Computed values

When Ru2RhAl in P4/mmm is calculated with rSCAN (remark: doubtful: it includes the strain energy of another functional's geometry), the heat of formation is -0.12 eV/atom. When ThSi2-type YSi2 is calculated with optB88-vdW, the heat of formation is -0.48 eV/atom. When VCuIn2 in P4/mmm is calculated with r2SCAN meta-GGA, the heat of formation is 0.12 eV/atom. When Pb2SnMgTe4 in C2/m is calculated with SevenNet-l3i5 (machine-learned potential), the heat of formation is -0.47 eV/atom. We ran HSE06 hybrid DFT on ordered Mg0.25Cd0.75S0.75Se0.25 in Fmmm and found that its heat of formation is -0.81 eV/atom. We ran DFT-LDA on CuSiPS in R3m and found that its heat of formation is -0.42 eV/atom. When CrPt5P in P4/mmm is calculated with DFT-LDA, the heat of formation is -0.30 eV/atom. We ran RPA@r2SCAN on ZnGeIn2O5 in P3m1 and found that its heat of formation is -1.36 eV/atom.